Simulation summary

r2SCAN gives a (110)-oriented surface of Y₄Au₅In in P4/mmm (t_film = 10.0 Å) a work function of 3.39 eV. r2SCAN gives a (112̄0)-oriented surface of Mg₄Pt₂PdAg in R3̄m (t_film = 4.5 Å) a work function of 3.81 eV. LDA predicts that a (101̄1)-oriented surface of PtAu₂ in P3̄m1 (t_film = 11.6 Å) has a work function of 5.57 eV. r2SCAN+SOC gives a (100)-oriented surface of ZrTiN in Pmmn (t_film = 9.5 Å) a work function of 2.90 eV. optPBE-vdW predicts that a (101̄1)-oriented surface of Pt₄Ag in R3̄m (t_film = 9.5 Å) has a work function of 5.52 eV. r2SCAN predicts that a (010) film of Ag2Cu2TeO6 (about 9 Å thick (on the ordered crystal's own axes), with Cr for the outermost Cu) has a work function of 3.95 eV. optPBE-vdW gives a (100)-oriented surface of Zr₃SiO in Cmcm (t_film = 7.0 Å) a work function of 3.43 eV. vdW-DF2 predicts that a (100)-oriented surface of TiNb₂Si₂ in P4/mbm (t_film = 10.0 Å) has a work function of 4.44 eV. r2SCAN+rVV10 predicts that a (010)-oriented surface of La₆NO₅ in C2/m (t_film = 5.4 Å) has a work function of 2.75 eV. vdW-DF2 predicts that a (101̄0)-oriented surface of Ca₂MgAg₃ in P3̄m1 (t_film = 8.7 Å) has a work function of 2.85 eV. HSE06 predicts that a (112̄0)-oriented surface of NiCu₂Al in R3m (t_film = 7.9 Å) has a work function of 4.12 eV. r2SCAN+rVV10 gives a (100)-oriented surface of Ge₂Si₂C in Imm2 (t_film = 7.1 Å) (remark: doubtful: the cells may differ in a second way, such as a distortion that only some of them made, so their differences needn't come from the stated change) a work function of 4.50 eV. r2SCAN predicts that a (100)-oriented surface of TiPdNiAu in I4̄m2 (t_film = 9.6 Å) has a work function of 4.49 eV. r2SCAN gives a (101̄0)-oriented surface of W₂Fe₃Si in P6₃/mmc (t_film = 8.1 Å) (remark: doubtful) a work function of 4.68 eV. HSE06 predicts that a (100)-oriented surface of Hf₄TiN₅ in I4/m (t_film = 7.0 Å) has a work function of 2.35 eV. PBEsol gives the (10-10) surface of La6AlTe2 in P-62m (7.5 Å film) a work function of 2.95 eV. PBEsol gives a (100)-oriented surface of IrRhNi₂ in I4̄m2 (t_film = 7.2 Å) a work function of 5.28 eV. GAM predicts that a 2D sheet of HfZr₂Se₂Te₄ in Cm (number of layers: 1) has a work function of 4.63 eV. optPBE-vdW gives a slab cut parallel to the (010) plane of TlCdSb (≈10 Å thick, Tl → Hg substitution at the outermost Tl sites) a work function of 4.66 eV. optB88-vdW gives a (112̄0)-oriented surface of WMoGe₂ in P6̄m2 (t_film = 6.3 Å) a work function of 4.37 eV. LDA predicts that the (110) surface of MgTaIr2 in P4/mmm (4.2 Å film) has a work function of 4.34 eV. r2SCAN+SOC gives a (110)-oriented surface of IrIn₃ in Pnma (t_film = 5.5 Å) a work function of 4.27 eV. PBEsol+SOC gives the (111) surface of TmPt3 in Pm-3m (4.7 Å film) a work function of 4.06 eV. PBEsol predicts that O-site P (PO) in a sheet of GeO (1 out of 16) has a work function of 5.07 eV. r2SCAN predicts that a (010)-oriented surface of Pd₃Au₄Cu in C2/m (t_film = 10.0 Å) has a work function of 5.18 eV. HSE06 predicts that a slab cut parallel to the (110) plane of PdNi₂Zn₃ (≈8 Å thick, Ni → Cu substitution at the outermost Ni sites) has a work function of 4.56 eV. r2SCAN gives the (100) surface of BaMgAgGe2 in I-4m2 (4.5 Å film) a work function of 2.76 eV. PBEsol predicts that the (101) surface of MnFe2F8 in I-42m (13.0 Å film) (remark: not the ground state) has a work function of 6.93 eV. vdW-DF-C09 predicts that a slab cut parallel to the (112̄0) plane of LiZrSe₂ (≈11 Å thick, Se → S substitution at the outermost Se sites) has a work function of 3.93 eV. r2SCAN+rVV10 predicts that a (112̄0)-oriented surface of Ti₃Pt₂NiGe₃ in P3m1 (t_film = 6.2 Å) has a work function of 4.38 eV. HISS gives the (001) surface of AgAsS in Pnma (5.9 Å film) (remark: doubtful: the k-mesh, or the interpolation on it, may be too coarse) a work function of 4.61 eV. PBEsol gives the (110) surface of RhAu4 in I4/m (13.5 Å film) a work function of 5.28 eV.